Compound & Space group & System & Theory & Remark & Result & experiment \\
\hline
La5Zn2Sn & I4/mcm & Cu substituting for Zn, 1 in 8 & r2SCAN meta-GGA & - & length of lattice vector a 8.597 Å; c 13.27 Å; average distance from the impurity site to the 9 nearest atoms 3.189 Å; relative variation of the volume per atom -0.499 % & - \\
hexagonal Sb$_{2}$Te & - & P at the Sb position (site 2 of 3), 1 in 24 & r²SCAN+rVV10 & - & average DOS within approximately ±0.4 eV of the Fermi level 0.156 states/eV per atom & - \\
tetragonal Ta$_{3}$V$_{4}$Sn & P4/mmm & neutral vanadium-on-Ta antisite defect (site 1 of 3), 32-atom cell, from the pure elements & SevenNet-l3i5 (machine-learned potential) & - & formation enthalpy -0.2 eV & - \\
tetragonal BaIr$_{4}$Si$_{4}$ & I4/m & Al at the Si position, 1 in 12 & r2SCAN meta-GGA & - & length of lattice vector a 8.817 Å; c 4.097 Å; average distance from the impurity site to the 6 nearest atoms 2.468 Å; relative variation of the volume per atom 0.342 % & - \\
BaPtGa3 & I4mm & - & r2SCAN meta-GGA & - & length of lattice vector a 4.512 Å; c 10.71 Å; density 8.246 g/cm^3; ⟨d$_{NN}$⟩ 2.734 Å; smallest interatomic separation 2.570 Å & - \\
hexagonal zirconium(IV) telluride (ZrTe$_{2}$) & P6$_{3}$mc & - & r²SCAN+D3(BJ) & - & average DOS within approximately ±0.2 eV of the Fermi level 0.256 states/eV per atom & - \\
MgTi3C & Pm-3m & Cu substituting for Mg, 1 in 7 & PET-OMat-S (machine-learned potential) & - & energy of substitution -0.1 eV & - \\
tetragonal Si$_{5}$C & P$\bar{4}$m2 & Ge at the C position, 1 in 8 & r2SCAN meta-GGA & - & energy of substitution -0.5 eV & - \\
PtSn4-type IrSn$_{4}$ & - & (010) face, 23.0 Å film & vdW-DF-cx & - & work function Φ 4.2 eV & - \\
orthorhombic MnGaB & Cmmm & - & r2SCAN meta-GGA & - & average DOS within approximately ±0.2 eV of the Fermi level 0.365 states/eV per atom & - \\
rhombohedral LuTlS$_{2}$ & R$\bar{3}$m & (11$\bar{2}$0) face, 7.7 Å film & DFT (PBEsol) & - & E$_{surf}$ 0.7 J m⁻² & - \\
Heusler Co$_{2}$MnGa & - & Cu at the Mn position, 1 in 8 & r2SCAN meta-GGA & - & energy of substitution 0.8 eV & - \\
ZrMnRh2 & Fm-3m & - & r2SCAN meta-GGA & - & length of lattice vector a 6.335 Å & - \\
hexagonal Ba$_{2}$Sr$_{3}$InGa$_{5}$ & P$\bar{6}$m2 & neutral Ga vacancy defect (3-fold site), 33-atom cell & r2SCAN meta-GGA & - & mean radial displacement of the defect's first coordination shell (positive outward) -0.141 Å; maximum host-atom displacement Δr$_{max}$ 0.171 Å & - \\
monoclinic Nb$_{3}$AsS$_{6}$ & P2$_{1}$/m & - & DFT (PBEsol) & - & cell volume per atom 18 Å³/atom & - \\
hexagonal rhodium monoboride & - & - & r2SCAN meta-GGA & - & length of lattice vector a 3.364 Å; c 4.130 Å & a = 3.309, c = 4.224 Å (hexagonal) \\
monoclinic KInGe$_{2}$O$_{6}$ & C2/c & (001) face, 10.9 Å film & HSE06 hybrid DFT & - & calculated smallest valence-to-conduction band gap at the same k-point 3.048 eV & - \\
BaScIrO6 & P312 & (11-20) surface, 10.6 Å film & HSE06 hybrid DFT & - & calculated VBM–CBM gap 1.9 eV & - \\
orthorhombic Cd$_{2}$Hg$_{2}$S$_{2}$SeTe & Amm2 & - & r2SCAN meta-GGA & - & cell volume per atom 29 Å³/atom & - \\
Ga3B15P16O2 & Cm & middle pair & DFT (PBEsol) & doubtful: the cells may differ in a second way, such as a distortion that only some of them made, so their differences needn't come from the stated change & pair association energy (negative favors association) -4.556 eV & - \\
monoclinic Pt$_{2}$Te$_{3}$ & C2/m & Zn at the Pt position (next to 6 Te), 1 in 12 & r2SCAN meta-GGA & - & length of lattice vector a 6.969 Å; cell length b 4.023 Å; c 17.97 Å; average distance from the impurity site to the 6 nearest atoms 2.792 Å; relative variation of the volume per atom 0.483 % & - \\
monoclinic MnTe$_{2}$S$_{6}$ & C2/m & freestanding sheet, 2 layers & rVV10 & - & energy of cleavage 0.4 J m⁻² & - \\
tetragonal MnCo$_{4}$Ni$_{4}$ & I4/mmm & (100) face, 3.7 Å film & r2SCAN meta-GGA & - & E$_{surf}$ 2.5 J m⁻² & - \\
La5As4Bi & I4/mmm & (110) surface, 9.3 Å film & HSE12s & doubtful: the k-points may have missed a band edge, or a crossing of bands & EA 3.8 eV & - \\